DFT results

Hf2TiSSe5 (Cm) | HSE06+D3(BJ) | volume 22.2 Å3/atom